DFT results

At the TM level, Hg2 Te3 Zn1 in I-4m2 shows a calculated band gap of 0.00 eV.
At the HISS level, In4 La3 Rh1 in Im-3m shows a calculated band gap of 0.00 eV.